[DFT-PBEsol] FeNi4 [C2/m]: near-Fermi-level density of states (DOS, window half-width ≈ 0.2 eV) = 1.207 states/eV per atom, spin polarization near E_F = -72.30 %, maximum site-projected spin moment = 2.615 μB
[HISS] Cu3Au-type Pd3Mn, (1 1 1) surface plane, film thickness 11.1 Å (remark: doubtful): near-Fermi-level density of states (DOS, window half-width ≈ 0.2 eV) = 0.295 states/eV per atom
[DFT-r2SCAN] GaScY [P4/nmm], (1 0 0) surface plane, film thickness 8.5 Å: near-Fermi-level density of states (DOS, window half-width ≈ 0.2 eV) = 1.141 states/eV per atom
[DFT (LDA)] SrMgAu2Ge2 [P-3m1], (11-20) surface, 4.4 Å film: near-Fermi-level density of states (DOS, window half-width ≈ 0.2 eV) = 0.409 states/eV per atom